Q: What does r²SCAN give for Ca2BN2Cl (R-3m) (remark: without LO-TO splitting)?
A: The highest-frequency Γ mode without LO–TO splitting is 1782 1/cm.

Q: What does PBEsol give for In5Sb3S3 (No. 25) (on the lattice of In5Sb3Se3) (remark: without LO-TO splitting)?
A: The highest-frequency Γ mode without LO–TO splitting is 354 1/cm.